Simulation summary

Crystal	System	Theory	Remark	Result
α-cristobalite SiO2(101) (Si-H coverage 4.9 nm⁻²)	bis(ethylbenzene)molybdenum adsorbed, 1.63 nm² surface unit cell	transition-state theory on rev-vdW-DF2//r²SCAN+rVV10	not checked against measurements	log10 of the rate constant for non-dissociative desorption in s⁻¹ at 150 °C 12.9
bare tungsten(110)	tris(cyclopentadienyl)lanthanum adsorbed on a full inhibitor layer of (dimethylamino)trimethylsilane (bound by SiMe3(NMe2) → SiC5H14N* + ½ H2; 2.0 per nm²), less one molecule per cell,, 1.48 nm² surface unit cell	transition-state theory on r²SCAN+rVV10	not checked against measurements; with estimated vibrations	Arrhenius parameter Ea of molecular desorption at 250 °C 2.73 eV; log10 of the prefactor of molecular desorption in s⁻¹ at 250 °C 19.6; log10 of the rate constant for non-dissociative desorption in s⁻¹ at 150 °C -12.9; log10 of the rate constant for non-dissociative desorption in s⁻¹ at 250 °C -6.7; log10 of the rate constant for non-dissociative desorption in s⁻¹ at 350 °C -2.5
amorphous Al2O3 with 7.2 OH per nm²	reaction MoCl5 → MoCl4* + Cl* at a full inhibitor layer of (dimethylamino)dimethyl(3,3,3-trifluoropropyl)silane (bound by SiMe2(C2H4CF3)(NMe2) + H* → SiC5H10F3* + C2H7N; 1.8 per nm²), 1.11 nm² cell	rev-vdW-DF2//r²SCAN+rVV10	not checked against measurements; an unconfirmed saddle; one patch of a glass that a learned potential made; other bonds change too; the slab has a lower form	TS energy relative to separated reactants 0.33 eV; activation energy from the adsorbed state 0.87 eV; transition-state destabilization by the inhibitor (positive if raised), inhibited minus uninhibited surface at their respective best sites 1.74 eV
pristine TiN(100)	reaction [C6H6N]* + InMe3 → Me* + [C6H6N]InMe2 (InMe3 = trimethylindium) at a full inhibitor layer of aniline (bound by aniline → C6H6N* + ½ H2; 4.5 per nm²), 1.78 nm² surface unit cell	r²SCAN+rVV10	not checked against measurements	ΔE, separated reactants → separated products 1.85 eV
amorphous Ta2O5 film surface with an areal OH density of 4.7/nm²	reaction O-H* + Mo(MeCp)(CO)2(NO) → O-Mo(CO)2(NO)* + MeCpH (Mo(MeCp)(CO)2(NO) = dicarbonyl(methylcyclopentadienyl)(nitrosyl)molybdenum), 1.27 nm² surface unit cell, gas-phase pressure of 10 Pa	transition-state theory on rev-vdW-DF2//r²SCAN+rVV10	this method missed its lab check on sticking probabilities; an upper limit; one patch of a glass that a learned potential made; the slab has a lower form	Arrhenius activation energy at 250 °C, relative to the adsorbed state 1.09 eV; base-10 logarithm of the unimolecular rate constant from the adsorbed state in s⁻¹ at 250 °C 2.7; log10 of the reactive uptake coefficient at 250 °C -6.6
clean TiSi2(001) with the C54 structure	reaction Ru(C6H6)(chd) → C12H13Ru* + H* (by C-H scission; Ru(C6H6)(chd) = (benzene)(1,3-cyclohexadiene)ruthenium), 1.57 nm² surface unit cell, gas-phase pressure of 10 Pa	transition-state theory on r²SCAN+rVV10	this method missed its lab check on sticking probabilities; a higher saddle may lie on the way; the adsorbed molecule has a nearly broken bond; the slab has a lower form	Arrhenius activation energy at 250 °C, relative to the adsorbed state 0.57 eV; log10 of the attempt frequency for reaction from the adsorbed state in s⁻¹ at 250 °C 14.1; base-10 logarithm of the unimolecular rate constant from the adsorbed state in s⁻¹ at 250 °C 8.6
wurtzite CoO(0001) with 5.7 bridging OH per nm² (a model of cobalt's native oxide)	reaction MoO2Cl2 → MoO2Cl* + Cl* at a full inhibitor layer of aniline (bound by aniline + OH* → C6H6N* + H2O; 3.6 per nm²), less one molecule per cell,, 1.40 nm² cell	rev-vdW-DF2//r²SCAN+rVV10	not checked against measurements; other bonds change too; this method nearly closes the oxide's gap	reaction energy with the products still adsorbed, referenced to the separated reactants -2.74 eV
amorphous HfO2 film surface with an areal OH density of 6.7/nm²	tetrakis(dimethylamido)hafnium adsorbed on a full inhibitor layer of 1-octanethiol (bound by OctSH + OH* → C8H17S* + H2O; 4.2 per nm²), 1.19 nm² surface unit cell	rev-vdW-DF2//r²SCAN+rVV10	not checked against measurements; one patch of a glass that a learned potential made	energy change on adsorption of the intact molecule (negative if bound) -0.58 eV
hydroxylated hexagonal La2O3(0001) slab with a surface OH concentration of 10.0 nm⁻²	reaction O-H* + MoCl5 → O-MoCl4* + HCl at a full inhibitor layer of aniline (bound by aniline + OH* → C6H6N* + H2O; 3.3 per nm²), less one molecule per cell,, 1.20 nm² surface unit cell	r²SCAN+rVV10	not checked against measurements; from a constrained structure, not a true saddle; the slab has a lower form; the surface has many forms, and lower ones may exist; the true top may be higher	TS energy relative to separated reactants -1.88 eV; transition-state destabilization by the inhibitor (positive if raised), inhibited minus uninhibited surface at their respective best sites 1.79 eV
amorphous Si3N4 with 4.3 NH2 and 4.3 NH per nm², carrying the product of N-H* + WF6 → N-WF5* + HF	reaction WF5* + H2 → WHF4* + HF, 1.16 nm² cell, gas at 10 Pa	transition-state theory on HSE06-D3(BJ)//r²SCAN+rVV10	not checked against measurements; its edge-sharing tetrahedra may be unusually reactive; one patch of a glass that a learned potential made; the precursor's own reaction is doubtful; the slab has a lower form	log₁₀ of the net reaction rate per surface site (s⁻¹) at 150 °C, side reactions ignored -10.0; log₁₀ of the net reaction rate per surface site (s⁻¹) at 250 °C, side reactions ignored -7.1; log₁₀ of the net reaction rate per surface site (s⁻¹) at 350 °C, side reactions ignored -5.1; log₁₀ of the net reaction rate per surface site (s⁻¹) at 450 °C, side reactions ignored -3.7
bare molybdenum(110)	reaction C6H5* + H2 → C6H6 + H* at a full inhibitor layer of C6H6 (bound by C6H6 → C6H5* + ½ H2; 2.6 per nm²), 1.54 nm² surface unit cell	r²SCAN+rVV10	this method missed its lab check on layers' densities and losses	reaction energy with the products still adsorbed, referenced to the separated reactants -1.14 eV; ΔE, separated reactants → separated products 1.15 eV; ΔE_rxn (separated reactants → separated products, surface annealed) 1.04 eV; energy of desorption of the volatile product 2.29 eV
hydroxylated wurtzite ZnO(0001), with 5.6 bridging OH per nm²	(cyclopentadienyl)tris(dimethylamido)hafnium adsorbed, 1.08 nm² cell	transition-state theory on optB88-vdW//r²SCAN+rVV10	not checked against measurements; a lower, reacted state exists; includes a rearrangement of the surface; the adsorbed molecule has a nearly broken bond; the polar slab has an unscreened field	Arrhenius parameter Ea of molecular desorption at 250 °C 2.10 eV; log10 of the rate constant for non-dissociative desorption in s⁻¹ at 150 °C -2.1; log10 of the rate constant for non-dissociative desorption in s⁻¹ at 250 °C 2.7; log10 of the rate constant for non-dissociative desorption in s⁻¹ at 350 °C 5.9; log10 of the rate constant for non-dissociative desorption in s⁻¹ at 450 °C 8.2
OH/H-terminated Si0.5Ge0.5(100) (Si-OH and Ge-H on every dimer, alternating from side to side along the row)	reaction Ru(tmm)(CO)3 → Ru(tmm)(CO)2* + CO (Ru(tmm)(CO)3 = tricarbonyl(trimethylenemethane)ruthenium) at a full inhibitor layer of (dimethylamino)trimethylsilane (bound by SiMe3(NMe2) + H* → SiC3H9* + C2H7N; 3.3 per nm²), 1.22 nm² surface unit cell	HSE06-D3(BJ)//r²SCAN+rVV10	not checked against measurements; from a constrained structure, not a true saddle; one random arrangement of the alloy	TS energy relative to separated reactants 5.89 eV; activation energy from the adsorbed state 6.37 eV; transition-state destabilization by the inhibitor (positive if raised), inhibited minus uninhibited surface at their respective best sites 4.85 eV
Si(110), with one H on each top Si atom	(cyclopentadienyl)tris(dimethylamido)hafnium adsorbed, 1.25 nm² cell, gas at 10 Pa	transition-state theory on HSE06-D3(BJ)//r²SCAN+rVV10	not checked against measurements	log₁₀ of the equilibrium fractional surface coverage of the undissociated molecule at 250 °C, reactions excluded -8.9
hydroxylated m-ZrO2(-111) surface (4.5 bridging OH/nm²)	reaction C2H5O* + H2O → EtOH + OH* at a full inhibitor layer of ethanol (bound by EtOH + OH* → C2H5O* + H2O; 4.5 per nm²), 1.33 nm² surface unit cell, gas-phase pressure of 10 Pa	transition-state theory on optB88-vdW//r²SCAN+rVV10	r2SCAN+rVV10 missed its lab check on layers' densities and losses; a lower path may exist; other bonds change too	log₁₀ of the net reaction rate per surface site (s⁻¹) at 150 °C, side reactions ignored 0.8; log₁₀ of the net reaction rate per surface site (s⁻¹) at 250 °C, side reactions ignored 2.3; log₁₀ of the net reaction rate per surface site (s⁻¹) at 350 °C, side reactions ignored 2.6; log₁₀ of the net reaction rate per surface site (s⁻¹) at 450 °C, side reactions ignored 2.5
bare Ru(0001)	reaction [C4H9S]* + CCTBA → [C4H9S]Co2(CO)5(C6H10)* + CO (CCTBA = dicobalt hexacarbonyl tert-butylacetylene) at a full inhibitor layer of butanethiol (bound by BuSH → C4H9S* + ½ H2; 5.7 per nm²), 1.57 nm² cell, gas at 10 Pa	transition-state theory on r²SCAN+rVV10	not checked against measurements; from a constrained structure, not a true saddle; the final products' energy is unknown; with estimated vibrations	log₁₀ of the net reaction rate per surface site (s⁻¹) at 150 °C, side reactions ignored -84.9; log₁₀ of the net reaction rate per surface site (s⁻¹) at 250 °C, side reactions ignored -69.8; log₁₀ of the net reaction rate per surface site (s⁻¹) at 350 °C, side reactions ignored -59.4
AlN(0001), with NH2 on three in four of the top Al atoms and NH3 on the rest, carrying the product of Mo(PhEt)2 → Mo(PhEt)* + PhEt	H2 adsorbed, 1.00 nm² surface unit cell	HSE06-D3(BJ)//r²SCAN+rVV10	not checked against measurements; its electronic state is in doubt; the polar slab has an unscreened field; the precursor's own reaction is doubtful	energy change on adsorption of the intact molecule (negative if bound) -0.09 eV
4H-SiC(0001) surface with each outermost Si atom capped by a single H	reaction Si-H* + Hf(NEtMe)4 → Si-Hf(NEtMe)3* + HNEtMe (Hf(NEtMe)4 = tetrakis(ethylmethylamido)hafnium), 1.56 nm² surface unit cell	optB88-vdW//r²SCAN+rVV10	r2SCAN+rVV10 missed its lab check on barriers; a lower path may exist; on the hexagonally stacked one of this polytype's two terraces; the saddle may be that of another motion	activation energy from the adsorbed state 1.65 eV; TS energy relative to separated reactants 0.76 eV
OH-terminated a-MoO3 (4.1 OH/nm²) as a model for molybdenum native oxide	reaction O-H* + Ru(EtCp)(dmpd) → O-Ru(dmpd)* + EtCpH (Ru(EtCp)(dmpd) = (2,4-dimethylpentadienyl)(ethylcyclopentadienyl)ruthenium), 1.46 nm² surface unit cell	HSE06-D3(BJ)//r²SCAN+rVV10	r2SCAN+rVV10 missed its lab check on barriers; a spin crossing wasn't calculated; an approximate top, which may be no true saddle; an electron probably moves on adsorption; its electronic state is in doubt; one patch of a glass that a learned potential made; the adsorbed molecule is an ion; the path was followed in a higher electronic state	activation energy from the adsorbed state 1.83 eV
bare Cu(111)	reaction [C4H9S]* + SiH3(NSi2H6) → NSi2H6* + [C4H9S]SiH3 at a full inhibitor layer of butanethiol (bound by BuSH → C4H9S* + ½ H2; 6.1 per nm²), less one molecule per cell,, 1.48 nm² cell	rev-vdW-DF2//r²SCAN+rVV10	not checked against measurements; an unconfirmed saddle; other bonds change too	TS energy relative to separated reactants 1.89 eV; activation energy from the adsorbed state 2.30 eV
a-TiO2 with 4.1 OH nm⁻², bearing O-Ru(C5H5)(CO)2* from O-H* + CpRu(CO)2Et → O-Ru(C5H5)(CO)2* + C2H6	reaction Ru(C5H5)(CO)2* + H2 → RuH(C5H5)(CO)2* + H* (with that H on an atom that held the fragment), 1.46 nm² surface unit cell, gas-phase pressure of 10 Pa	transition-state theory on rev-vdW-DF2//r²SCAN+rVV10	not checked against measurements; a by-product's leaving isn't counted; a product has no bond to the surface, and might desorb; one patch of a glass that a learned potential made; other bonds change too; the product can fall back, so it assumes a further step that takes 1 s	log₁₀ of the net reaction rate per surface site (s⁻¹) at 150 °C, side reactions ignored -11.6; log₁₀ of the net reaction rate per surface site (s⁻¹) at 250 °C, side reactions ignored -8.7; log₁₀ of the net reaction rate per surface site (s⁻¹) at 350 °C, side reactions ignored -7.2; log₁₀ of the net reaction rate per surface site (s⁻¹) at 450 °C, side reactions ignored -7.4
TiN(111), with a full layer of NH in the places of the next N versus amorphous SiO2 with 4.1 OH per nm²	initial uptake of MoOCl4 with no inhibitor, 10 Pa precursor partial pressure	transition-state theory on optB88-vdW//r²SCAN+rVV10 (no better than guessing on published processes)	r2SCAN+rVV10 missed its lab check on sticking probabilities; first steps on ideal surfaces, not a film's selectivity; one patch of a glass that a learned potential made; the slab has a lower form; this approach missed its lab check on selectivity; uptake on NH-covered TiN may be too high	log10(r(NH-covered TiN)/r(SiO2)) at 250 °C 1.1; log10(r(NH-covered TiN)/r(SiO2)) at 400 °C 1.9; log10(r(NH-covered TiN)/r(SiO2)) at 550 °C 1.9